Y₄ScSe₄ (space group I4/m) was studied in SevenNet-l3i5 (machine-learned potential), where its enthalpy of formation equals -1.49 eV/atom.

TaMo2Se3S3 (space group Cm) was studied in MACE-MPA-0 (machine-learned potential) (remark: doubtful: it includes the strain energy of another functional's geometry), where its energy of mixing ΔE_mix (reference states: TaMo₂Se₆ and TaMo₂S₆, both in space group Cm) equals -0.404 meV per atom.

Ca₂VO₃ (space group Immm) was studied in HSE06 hybrid DFT, where its cell length a equals 3.267 Å, its cell length b equals 4.636 Å and its c lattice constant equals 9.765 Å.

Within MACE-MPA-0 (machine-learned potential), a neutral Cu antisite on the Pt site (Cu_{Pt}) (site 2 of 4) in Pt₉Cu₂In (space group P4/mmm) (24-atom supercell, elemental reference states) is found to have an E_f of -0.15 eV.

Within WC, LiBa₂PtO₆ (space group Fm3̄m) is found to have an electronic DOS in a window of about ±0.4 eV centered on the Fermi energy of 0.726 states/eV per atom.

Within DFT (PBEsol), the (112̄0) face of TiCuAl₂ (space group R3̄m) (slab thickness = 7.1 Å) is found to have an electronic DOS in a window of about ±0.2 eV centered on the Fermi energy of 0.807 states/eV per atom.

A Cd-on-Cu substitution (Cd_{Cu}) (site 1 of 2) in Cu₂SbTe₃ (space group Cc) (site fraction 1/12) was studied in r2SCAN+rVV10 (remark: doubtful: it includes the strain energy of another functional's geometry), where its substitution energy E_sub equals -0.58 eV.

Within HSE06 hybrid DFT, the (010) surface of Ag2CdGeSe3Te (space group Cm) (16.8 Å film) is found to have an electron affinity χ of 4.64 eV.

Within r2SCAN meta-GGA, MgZr₂Rh (space group P4mm) is found to have an enthalpy of formation of -0.44 eV/atom.

Within r2SCAN meta-GGA, a Mo-on-Au substitution (Mo_{Au}) in α-TiAu (site fraction 1/16) is found to have a substitution energy E_sub of 2.00 eV.

Y₃ScO₆ (space group R3̄) was studied in evGW0@r2SCAN, where its calculated largest E_g near the Fermi energy equals 6.454 eV and its calculated HOMO-LUMO gap equals 6.454 eV.

LaIr₂Al₃ (space group Cmcm) was studied in N12 (remark: doubtful: it includes the strain energy of another functional's geometry), where its enthalpy of formation equals -0.87 eV/atom.